{"formula": "GaFe₃N₄", "sg": "P4̄3m", "xc": "AM05", "remark": "doubtful: it includes the strain energy of another functional's geometry", "formation energy [eV/atom]": -0.07}